First-principles data

strained cells' levels (r2SCAN, without spin-orbit coupling) predicts that chalcopyrite CuGaS2 (I-42d) has an electron deformation potential of 7.2 eV.
strained cells' levels (r2SCAN, without spin-orbit coupling) predicts that ordered In₀.₇₅Al₀.₂₅Sb (I4̄2m) has an electron deformation potential of 7.5 eV.
strained cells' levels (r2SCAN, without spin-orbit coupling) gives In₂Ba₄Te₂Se₅ (Imm2) (temperature: 600, bands: hse06, carriers: electrons, doping: 19) an electron deformation potential of 2.8 eV.
strained cells' levels (r2SCAN, without spin-orbit coupling) gives ordered Mg₂Ge₀.₅Si₀.₅ (R3̄m) (temperature: 300, bands: hse06, carriers: electrons, doping: 19) an electron deformation potential of 3.2 eV.
strained cells' levels (r2SCAN, without spin-orbit coupling) predicts that AlZn₂AgSe₄ (I4̄2m) has an electron deformation potential of 5.8 eV.
strained cells' levels (r2SCAN, without spin-orbit coupling) gives AgZn2InS4 (I-4) (temperature: 600, bands: hse06, carriers: electrons, doping: 19) an electron deformation potential of 5.0 eV.
strained cells' levels (r2SCAN, without spin-orbit coupling) gives Al₂SrSiO₃N₂ (P2₁2₁2₁) an electron deformation potential of 4.3 eV.
strained cells' levels (r2SCAN, without spin-orbit coupling) gives Ag2ZnSnS4 (I-42m) an electron deformation potential of 4.3 eV.
strained cells' levels (r2SCAN, without spin-orbit coupling) gives ordered MgGe₀.₅Si₀.₅P₂ (I4̄) an electron deformation potential of 2.4 eV.
strained cells' levels (r2SCAN, without spin-orbit coupling) gives AgCdGaTe3 (Cc) (temperature: 300, bands: hse06, carriers: electrons, doping: 19) an electron deformation potential of 5.9 eV.
strained cells' levels (r2SCAN, without spin-orbit coupling) gives InMgAgSe₃ (Cm) an electron deformation potential of 3.5 eV.
strained cells' levels (r2SCAN, without spin-orbit coupling) gives ordered Ba₀.₇₅Sr₀.₂₅MoO₄ (P1) an electron deformation potential of 0.8 eV.